Crystal  Symmetry  Case  Theory  Remark  Net magnetic moment [μB/atom]
CrCoP (010)  Pnma, no. 62  7.0 Å film  HLE17  -  1.4
CoAlF6 (10-10)  R-3, no. 148  7.2 Å film  PBEsol  -  0.5
TaNbMoMn (110)  F-43m, no. 216  6.6 Å film  PBEsol  -  0.4
HfFe4Ge2  P42/mnm  (100) surface, 10.4 Å film  HSE12s  -  1.7
Co2Ni2GeSi3  Fmm2, no. 42  -  BEEF-vdW  -  0.1
BaGdO3 (10-10)  R-3c, no. 167  5.3 Å film  HSE06  -  1.2
RhCo2 (100)  P4/nmm, no. 129  5.2 Å film  AM05  -  1.4
CeMnFeGe2  I-4m2, no. 119  -  LDA  -  0.5
CoCrP2  P21/m  (001) surface, 5.8 Å film  N12  -  0.3
Fe3Si4 (010)  C2/m, no. 12  7.2 Å film  HSE06  -  1.1
Cs2CrF6  -  (110) film, about 13 Å thick, with Cl for the outermost F  r2SCAN  doubtful: the smearing may have much effect on the result  0.2
Sm2Fe2O3Se2  I4/mmm  (100) surface, 3.9 Å film  PBEsol  -  2.0
RhMn3Te8  R-3m  -  r2SCAN  -  0.7
Ru2Co (11-20)  P-6m2, no. 187  6.6 Å film  r2SCAN  -  1.0
MnCu2Ga  Fm-3m  (110) surface, 6.2 Å film  PBEsol  -  1.0
Co3Si  I4/mmm  (100) surface, 3.5 Å film  PBEsol  -  1.1
La2Mn2O3Se2  I4/mmm, no. 139  -  r2SCAN  not the ground state  1.1
PuRu (110)  Pm-3m, no. 221  11.7 Å film  PBEsol  doubtful  2.2
Co2Al3  I4/mmm  (101) surface, 8.6 Å film  v2-sregTM  -  0.3
RbCrSe2 (11-20)  R3m, no. 160  7.6 Å film  PBEsol  -  0.8
MoMn2Al  Fm-3m, no. 225  -  LDA  doubtful  1.2
Mn2FeCo5Ni12  Pm, no. 6  -  r2SCAN  -  1.4
Ba3Ta2CrO9  P-3m1  -  r2SCAN  -  0.1
FeCoPd2Ni5  Cm  -  r2SCAN+rVV10  -  1.0
Zr2FeIn (110)  P4/mmm, no. 123  6.7 Å film  PBEsol  doubtful  0.1
LaCoAs2 (100)  P4/nmm, no. 129  11.7 Å film  r2SCAN  doubtful: the cells may be in different spin or electronic states, so their differences needn't come from the stated change  0.2
Cd2CuP2O8  P-1  -  HSE06  -  0.1
Fe5Al4Si (110)  P4/mmm, no. 123  6.0 Å film  r2SCAN  -  1.0
Co3Pt  I4/mmm  -  HSE06  -  1.6
Rb2MnHgCl6 (100)  Fm-3m, no. 225  7.2 Å film  HISS  not the ground state; doubtful: the run may have ended in a false, metastable or unconverged electronic or spin state  0.3
Fe3CoNi  -  thin film exposing the (11-20) face, about 7 Å thick, with Al for the outermost Fe  r2SCAN  -  1.5
UPtSn  P-62m, no. 189  -  r2SCAN  -  1.0